DFT results

formula, symmetry, case, functional, remark, result
Au₃In₄Sn₂, "P3̄m1, No. 164", -, HSE06, -, density of states within about 0.4 eV of the Fermi energy 0.320 states/eV per atom
palladous chloride, -, "neutral Pd-on-Cl antisite defect in a sheet, 36-atom host supercell", HISS, -, calculated maximum gap around the Fermi energy 1.834 eV; calculated electronic gap between occupied and empty levels 1.834 eV; total spin magnetic moment of the cell 1 μ_B; highest spin magnetic moment among all atomic sites 0.351 μ_B
Ba₂SrZn₂Ga₂(112̄0) surface, "R3̄m, No. 166", 4.5 Å thick layer, PBEsol, -, surface energy σ 0.58 J m⁻²
YVN₂(112̄0) surface, "P6₃/mmc, No. 194", 6.1 Å thick layer, r2SCAN, doubtful, work function Φ 2.45 eV
TlSbO₄(010) surface, "Cmmm, No. 65", 10.8 Å thick layer, GW (G0W0 from r²SCAN), -, calculated band gap 1.86 eV
Hf₂SnS₄Se₂, "Cm, No. 8", "2D slab, 1L nanosheet", mTASK, doubtful, conduction band minimum below the vacuum level 4.88 eV
Si₅C₃(112̄0) surface, "P3m1, No. 156", 4.8 Å thick layer, PBEsol, -, density of states within about 0.2 eV of the Fermi energy 0.150 states/eV per atom
Ni₂InSn₃, "Pn3̄m, No. 224", -, SevenNet-l3i5 (machine-learned potential), -, G_VRH 20.41 GPa; E_VRH 56.26 GPa; ω_max(Γ) of the simulation cell 146.7 1/cm; energy relative to the composition-weighted average of NiSn₂ and NiIn₂ in their Fm3̄m forms -28.82 meV per atom; VRH Poisson's ratio 0.379; polycrystalline P-wave velocity 3.628 km/s
Mg₃MnN₃, "Cmcm, No. 63", "neutral missing N atom (5-fold site), supercell size: 28 atoms, reference: pure elements", BEEF-vdW, doubtful: it includes the strain energy of another functional's geometry, E_form 2.59 eV
Ba₄MgAg₂, "P6₃/mmc, No. 194", "Au substitutional on Ag, substitution level 1/12", r2SCAN, -, density of states within about 0.4 eV of the Fermi energy 0.908 states/eV per atom
MgCuAgGeO₄, "I4̄, No. 82", -, PBEsol, doubtful: the cell and its end members may not have kept one structure, energy relative to the composition-weighted average of MgAg₂GeO₄ and MgCu₂GeO₄ in their I4̄ forms 7.268 meV per atom
vanadium tetraphosphide(001) surface, "C2/m, No. 12", 14.6 Å thick layer, r2SCAN, -, mean NN distance 2.202 Å; vertical distance between the film's topmost and bottommost nuclei 13.15 Å; minimum interatomic distance 2.075 Å
Ti₅Ge₃, "P6₃/mcm, No. 193", -, HSE06, -, density of states within about 0.4 eV of the Fermi energy 0.426 states/eV per atom
diiron silicide, "P3̄m1, No. 164", "Ge substitutional on Si, substitution level 1/12", PBEsol, -, unit cell dimension a 3.892 Å; lattice constant c 4.787 Å; average bond length at the dopant site (8 nearest neighbors) 2.409 Å; ΔV_atom/V_atom 0.666 %
TaZn₈(100) surface, "I4/mmm, No. 139", 16.3 Å thick layer, r2SCAN, -, density of states within about 0.2 eV of the Fermi energy 0.350 states/eV per atom
CsLiMnTe₂, "I4̄m2, No. 119", "Cr substitutional on Mn, substitution level 1/5", HSE06, not the ground state, substitution energy E_sub 0.90 eV